Computed values

one additional C atom incorporated in an amorphous Ti35Al15N50 matrix (single configuration, highest saddle point along the easiest infinite (percolating) pathway, N/Ti/Ti/Ti neighbours at 1.90/1.94/2.15/2.19 Å, no zero-point correction) was studied in RPBE on rescaled r²SCAN geometries (remark: not checked against measurements; the glass itself settled at a site, which makes this unsure; for H in metallic glasses such barriers are mostly above the measured ones; a learned potential made the glass), where its diffusion activation energy E_D equals 3.07 eV.
one additional C atom incorporated in an amorphous Ti35Si22N43 matrix (averaged over supercells, no ZPE correction) was studied in PBEsol on rescaled r²SCAN geometries (remark: not checked against measurements; a most stable site has a host atom moved to another place, and a lower one may have been missed; a site's energy may be too low, if the glass itself settled; a cell of the glass isn't fully settled; the settled glass's own saddles weren't calculated, which makes the barrier unsure; for H in metallic glasses such barriers are mostly above the measured ones; a learned potential made the glass), where its diffusion activation energy E_D equals 2.54 eV.
Within RPBE on rescaled r²SCAN geometries, an extra N atom in amorphous Ru72B28 (in one cell, at the highest saddle of the easiest endless path, with nearby atoms Ru 1.90, Ru 1.92, Ru 2.00, Ru 2.03, B 2.05 Å away, without zero-point energy) (remark: not checked against measurements; a most stable site has a host atom moved to another place, and a lower one may have been missed; for H in metallic glasses such barriers are mostly above the measured ones; a learned potential made the glass) is found to have a diffusion activation energy E_D of 1.56 eV.
one additional O atom incorporated in an amorphous Ti38B25N37 matrix (in one cell, at the highest saddle of the easiest endless path, with nearby atoms B 1.49, B 1.69, B 1.73, Ti 2.04, Ti 2.61 Å away, without zero-point energy) was studied in r2SCAN (remark: not checked against measurements; a site's energy may be too low, if the glass itself settled; a most stable site has a host atom moved to another place, and a lower one may have been missed; for H in metallic glasses such barriers are mostly above the measured ones; a learned potential made the glass), where its diffusion activation energy E_D equals 3.45 eV.